Calculated properties

formula; symmetry; case; functional; remark; result
Na2TiF6; P321; at 300 K; DFT-r2SCAN; -; "κph 1.1 W m⁻¹ K⁻¹; lattice contribution to thermal conductivity in the isotopically pure limit 1.1 W m⁻¹ K⁻¹; lattice thermal conductivity at a grain size of 100 nm 1.0 W m⁻¹ K⁻¹; phonon thermal diffusivity 0.44 mm²/s; CV 2.55 MJ/(m³ K); heat-capacity-weighted phonon–phonon linewidth in per cent of frequency 7.8"
Cu2NiO3; Pmmn; at 600 K; r2SCAN+U; -; "a-axis phonon thermal conductivity κph 11 W m⁻¹ K⁻¹; phonon thermal conductivity along b 8.9 W m⁻¹ K⁻¹; lattice thermal conductivity κl in the c direction 6.5 W m⁻¹ K⁻¹"
orthorhombic BaGd2Te4 (barium gadolinium telluride); Pnma; calculated at 300 K; r2SCAN+rVV10; -; "a-axis phonon thermal conductivity κph 0.95 W m⁻¹ K⁻¹; phonon thermal conductivity along b 2.3 W m⁻¹ K⁻¹; lattice thermal conductivity κl in the c direction 1.2 W m⁻¹ K⁻¹"
monoclinic Ti3V2O9 (titanium vanadium oxide); C2/c; calculated at 300 K; r2SCAN+U; -; "κph 6.5 W m⁻¹ K⁻¹; lattice contribution to thermal conductivity in the isotopically pure limit 6.5 W m⁻¹ K⁻¹; lattice thermal conductivity at a grain size of 100 nm 4.6 W m⁻¹ K⁻¹; phonon thermal diffusivity 2.2 mm²/s; CV 2.98 MJ/(m³ K); heat-capacity-weighted phonon–phonon linewidth in per cent of frequency 2.4"
orthorhombic germanium diphosphide; Pbam; calculated at 600 K; r2SCAN+rVV10; -; "a-axis phonon thermal conductivity κph 3.9 W m⁻¹ K⁻¹; phonon thermal conductivity along b 1.3 W m⁻¹ K⁻¹; lattice thermal conductivity κl in the c direction 26 W m⁻¹ K⁻¹"
Cu2MgSiSe3S; Cm; at 300 K; DFT-r2SCAN; -; "κph 4.6 W m⁻¹ K⁻¹; lattice contribution to thermal conductivity in the isotopically pure limit 4.6 W m⁻¹ K⁻¹; lattice thermal conductivity at a grain size of 100 nm 2.1 W m⁻¹ K⁻¹; phonon thermal diffusivity 2.6 mm²/s; CV 1.79 MJ/(m³ K); heat-capacity-weighted phonon–phonon linewidth in per cent of frequency 2.5"
orthorhombic GeRuS; Pmn21; calculated at 600 K; DFT-r2SCAN; -; "κph 7.7 W m⁻¹ K⁻¹; lattice contribution to thermal conductivity in the isotopically pure limit 7.9 W m⁻¹ K⁻¹; lattice thermal conductivity at a grain size of 100 nm 5.0 W m⁻¹ K⁻¹; phonon thermal diffusivity 3.1 mm²/s; CV 2.52 MJ/(m³ K); heat-capacity-weighted phonon–phonon linewidth in per cent of frequency 1.1"
tetragonal YIn(PO4)2; I-4m2; calculated at 300 K; DFT-r2SCAN; -; "κph 7.1 W m⁻¹ K⁻¹; lattice contribution to thermal conductivity in the isotopically pure limit 7.1 W m⁻¹ K⁻¹; lattice thermal conductivity at a grain size of 100 nm 5.1 W m⁻¹ K⁻¹; phonon thermal diffusivity 3.0 mm²/s; CV 2.39 MJ/(m³ K); heat-capacity-weighted phonon–phonon linewidth in per cent of frequency 1.6"
trigonal BaTiTeO6; P-31c; calculated at 600 K; DFT-r2SCAN; -; "a-axis phonon thermal conductivity κph 2.9 W m⁻¹ K⁻¹; phonon thermal conductivity along b 2.9 W m⁻¹ K⁻¹; lattice thermal conductivity κl in the c direction 1.7 W m⁻¹ K⁻¹"
CaTiTeO6; P-31c; at 300 K; DFT-r2SCAN; -; "a-axis phonon thermal conductivity κph 8.5 W m⁻¹ K⁻¹; phonon thermal conductivity along b 8.5 W m⁻¹ K⁻¹; lattice thermal conductivity κl in the c direction 4.2 W m⁻¹ K⁻¹"
La3AlVSe7; P63; at 300 K; r2SCAN+rVV10; -; "κph 1.4 W m⁻¹ K⁻¹; lattice contribution to thermal conductivity in the isotopically pure limit 1.4 W m⁻¹ K⁻¹; lattice thermal conductivity at a grain size of 100 nm 1.0 W m⁻¹ K⁻¹; phonon thermal diffusivity 0.90 mm²/s; CV 1.54 MJ/(m³ K); heat-capacity-weighted phonon–phonon linewidth in per cent of frequency 1.3"
monoclinic LaBiO4 (lanthanum bismuth oxide); C2/c; calculated at 600 K; DFT-r2SCAN; -; "a-axis phonon thermal conductivity κph 2.8 W m⁻¹ K⁻¹; phonon thermal conductivity along b 2.0 W m⁻¹ K⁻¹; lattice thermal conductivity κl in the c direction 2.5 W m⁻¹ K⁻¹"
orthorhombic Ba6As3O; Cmc21; calculated at 300 K; r2SCAN+rVV10; "metallic, and in good metals electrons carry most of the heat; the lattice part leaves out scattering by electrons, so may be too high"; "a-axis phonon thermal conductivity κph 0.81 W m⁻¹ K⁻¹; phonon thermal conductivity along b 0.73 W m⁻¹ K⁻¹; lattice thermal conductivity κl in the c direction 1.1 W m⁻¹ K⁻¹"
NdTm3S6; P21/m; at 600 K; DFT-r2SCAN; -; "κph 1.8 W m⁻¹ K⁻¹; lattice contribution to thermal conductivity in the isotopically pure limit 1.8 W m⁻¹ K⁻¹; lattice thermal conductivity at a grain size of 100 nm 1.4 W m⁻¹ K⁻¹; phonon thermal diffusivity 1.0 mm²/s; CV 1.77 MJ/(m³ K); heat-capacity-weighted phonon–phonon linewidth in per cent of frequency 3.7"
orthorhombic BaSr2O3 (barium strontium oxide); Immm; calculated at 300 K; DFT-r2SCAN; -; "κph 3.7 W m⁻¹ K⁻¹; lattice contribution to thermal conductivity in the isotopically pure limit 3.7 W m⁻¹ K⁻¹; lattice thermal conductivity at a grain size of 100 nm 2.4 W m⁻¹ K⁻¹; phonon thermal diffusivity 1.8 mm²/s; CV 2.04 MJ/(m³ K); heat-capacity-weighted phonon–phonon linewidth in per cent of frequency 4.9"
cubic MgMnCr4Se8 (magnesium manganese chromium selenide); F-43m; calculated at 300 K; DFT-r2SCAN; -; "κph 11 W m⁻¹ K⁻¹; lattice contribution to thermal conductivity in the isotopically pure limit 11 W m⁻¹ K⁻¹; lattice thermal conductivity at a grain size of 100 nm 5.0 W m⁻¹ K⁻¹; phonon thermal diffusivity 6.3 mm²/s; CV 1.77 MJ/(m³ K); heat-capacity-weighted phonon–phonon linewidth in per cent of frequency 0.64"